Calculated properties

[PBEsol+SOC] hcp cadmium metal in P6₃/mmc, No. 194: density of states within about 0.2 eV of the Fermi level = 0.221 states/eV per atom, mean Fermi velocity = 13.81 10⁵ m/s